Compound & Symmetry & Case & Theory & Remark & Energy of formation [eV] \\
\hline
Ge5Si & P3m1 & neutral Si-on-Ge antisite (site 2 of 5), 24-atom cell, Ge-rich & SevenNet-0 (machine-learned potential) & - & 0.0 \\
SnPt2Se6 & P-3m1 & neutral Se-on-Sn antisite, 36-atom cell, from the pure elements & SevenNet-l3i5 (machine-learned potential) & doubtful: it includes the strain energy of another functional's geometry & 1.7 \\